DFT results

## Ta-decorated Σ27 (115)[1-10] STGB in face-centered cubic Cu, substitutional (Cu replaced), solute loading 1.0 atoms per nm²
DFT-r2SCAN results
remark: may depend on the cell's size
minimum Ta-Cu distance: 2.56 Å
Bader partial charge on the Ta solute: 1.20 e
change in grain boundary normal expansion with respect to the clean boundary: 0.04 Å